Calculated properties

Crystal  Case  Method  Remark  Result
2H-WSe<sub>2</sub>:Br (P63/mmc, [Br] = 6.7×10²⁰ cm⁻³, 2.08% of Se sites)  layered crystal in bulk form, neutral dopant superlattice, r2SCAN+rVV10 cell parameters of the undoped host, SOC excluded  HSE06 on r²SCAN+rVV10 geometries  not checked against measurements; its carriers are neither clearly free nor bound  separation above the conduction band edge of the valley at 0.25 of the way from K to H, undoped host 0.256 eV; Δ energy of the conduction valley 0.25 of the way from K to H above the CBM, doped vs. undoped 0.080 eV; energy of the K valence-band valley below the valence-band maximum in the undoped host 0.190 eV; change upon doping in how far the K valence valley lies below the VBM -0.010 eV
2H-WSe<sub>2</sub> (P63/mmc) doped on the Se site to Cl/(Cl + Se) = 6.25% (2.0×10²¹ cm⁻³)  layered crystal in bulk form, neutral dopant superlattice, r2SCAN+rVV10 cell parameters of the undoped host, SOC excluded  r²SCAN on r²SCAN+rVV10 geometries  not checked against measurements  separation above the conduction band edge of the valley at 0.25 of the way from K to H, undoped host 0.255 eV; Δ energy of the conduction valley 0.25 of the way from K to H above the CBM, doped vs. undoped 0.210 eV; energy of the K valence-band valley below the valence-band maximum in the undoped host 0.225 eV; change upon doping in how far the K valence valley lies below the VBM -0.045 eV
2H-MoSe2 (P63/mmc) with S on 6.25% of the Se sites (2.0×10²¹ cm⁻³)  bulk layered crystal, periodic array of neutral dopants, at the undoped r2SCAN+rVV10 lattice, no spin-orbit coupling  r²SCAN on r²SCAN+rVV10 geometries  not checked against measurements  separation above the conduction band edge of the valley at 0.25 of the way from K to H, undoped host 0.179 eV; Δ energy of the conduction valley 0.25 of the way from K to H above the CBM, doped vs. undoped -0.018 eV; energy of the K valence-band valley below the valence-band maximum in the undoped host 0.323 eV; change upon doping in how far the K valence valley lies below the VBM 0.036 eV
2H-WS<sub>2</sub> (P63/mmc) doped on the S site to Se/(Se + S) = 6.25% (2.3×10²¹ cm⁻³)  layered crystal in bulk form, neutral dopant superlattice, r2SCAN+rVV10 cell parameters of the undoped host, SOC excluded  TASK on r²SCAN+rVV10 geometries  not checked against measurements  separation above the conduction band edge of the valley at 0.25 of the way from K to H, undoped host 0.022 eV; Δ energy of the conduction valley 0.25 of the way from K to H above the CBM, doped vs. undoped 0.070 eV